formula; space group; system; method; remark; calculated Eg (direct) [eV]; expt.
hexagonal MoW3Se8; P-6m2, No. 187; (0001) in-plane biaxial strain of -1%; GFN1-xTB (tight binding); -; 1.409; -
tetragonal Sn2ZrBa3O9; P4/mmm, No. 123; -; PBEsol; -; 1.767; -
monoclinic BaB2S4; Cc, No. 9; -; r²SCAN; -; 3.127; -
TeSe; P1; P1 order with 33% unlike pairs; PBE; doubtful: the gap is so narrow that the bands may be crossed or inverted; 0.168; Se0.5Te0.5 (alloy, P3121): optical gap = 0.75 eV (approximate, nominal composition, optical absorption)
tetragonal ZrO2; -; -0.8% uniaxial strain parallel to [100]; rSCAN; -; 4.736; ZrO2 (tetragonal, P42/nmc): smallest direct gap = 5.87 eV (film, nanostructure, 5 nm layers in Al2O3 nanolaminate, Al2O3 absorption subtracted, optical transmission and reflection)
GaIn2S3; -; sheet; PBEsol; -; 2.051; -
cubic spinel In2CdO4; -; (001) in-plane biaxial strain of +2.4%; HSE06@PBE; -; 2.153; -
Pb3ZrTi2O9; P4mm; +2% biaxial strain in the (001) plane; HSE06; -; 3.093; -